crystal  case  theory  remark  log10(r_net / s⁻¹) per site at 150 °C, competing reactions neglected  log10(r_net / s⁻¹) per site at 250 °C, competing reactions neglected  log10(r_net / s⁻¹) per site at 350 °C, competing reactions neglected  log10(r_net / s⁻¹) per site at 450 °C, competing reactions neglected
(1̄11) facet of monoclinic HfO₂ bearing 2.3 terminal and 2.3 bridging hydroxyl (OH) groups per square nanometer  reaction O-H* + RuO4 → O-RuO3(OH)*, 1.31 nm² supercell, gas pressure 10 Pa  transition-state theory on rev-vdW-DF2//r2SCAN+rVV10  this method missed its lab check on sticking probabilities; a lower path may exist; other bonds change too; the adsorbed and transition states count from slightly different forms of the surface; the product can fall back, so it assumes a further step that takes 1 s; the reference surface relaxed to a lower form; the surface rearranged as it relaxed  -6.7  -8.0  -8.9  -9.6